Q: What does GGA-PBE give for Mg6ZnCd3O10 (magnesium zinc cadmium oxide) in Pm, No. 6?
A: The alloy formation enthalpy from the R-3m parent compounds Mg3Zn2O5 and Mg3Cd2O5 is 11.69 meV atom⁻¹.

Q: What does rev-vdW-DF2 give for TaNb2C3 (tantalum niobium carbide) in Immm, No. 71?
A: The near-Fermi-level density of states (DOS, window half-width ≈ 0.2 eV) is 0.325 states/eV per atom.

Q: What does r²SCAN give for the (11-20) rhombohedral perovskite Cl3CsGe surface (7.7 Å film)?
A: The E_vac − E_VBM is 6.06 eV.

Q: What does GGA-PBEsol give for the (1 0 0) AgBiOTe surface in P4/nmm, No. 129 (6.1 Å film) (remark: doubtful)?
A: The near-Fermi-level density of states (DOS, window half-width ≈ 0.2 eV) is 0.112 states/eV per atom.

Task: estimate the GGA-PBE result for the (0 1 0) face of Ca2PbO4 (calcium lead oxide) in Pbam, No. 55 (9.7 Å film).
Answer: electron affinity 3.14 eV

Q: What does AM05 give for neutral V_Nb in Li2TaNbO6 (lithium tantalum niobium oxide) in R3, No. 146 (40-atom cell)?
A: The net spin magnetization integrated over the cell is 5 μ_B and the max. atomic spin moment m_s is 0.943 μ_B.

Q: What does GGA-PBEsol give for a (11-20) film of ScAlN2 (about 9 Å thick ({110} on the underlying cubic axes), with B for the outermost Al)?
A: The E_vac − E_VBM is 3.70 eV.

Q: What does SevenNet-0 (machine-learned potential) give for neutral V_Bi in Rh-Bi compound Rh2Bi in Fm-3m, No. 225 (24-atom cell, Rh-rich)?
A: The formation energy E_f is 2.22 eV.

Task: estimate the SCAN result for the (1 0 0) face of TiSnO4 (titanium tin oxide) in Cmmm, No. 65 (10.0 Å film).
Answer: theoretical smallest direct gap 1.376 eV

Q: What does r²SCAN give for Si_C (site 2 of 2) in CMoNTi in P3m1, No. 156 (1 in 8)?
A: The substitution energy is 2.31 eV.

Task: estimate the GGA-PBE result for neutral Mn_Co in MnCoF4 (manganese cobalt fluoride) in Cmm2, No. 35 (24-atom cell).
Answer: net spin magnetization integrated over the cell 2 μ_B and max. atomic spin moment m_s 4.449 μ_B

As measured, Mg0.5Zn0.5O (alloy) has a band gap of 4.5 eV (film, metastable solid solution).
Q: What does LDA give for Al_Mg (site 1 of 2) in MgZnO2 (magnesium zinc oxide) in Cm, No. 8 (1 in 9)?
A: The theoretical largest gap near E_F is 1.858 eV and the theoretical energy separation between the highest filled and lowest empty states is 0.000 eV.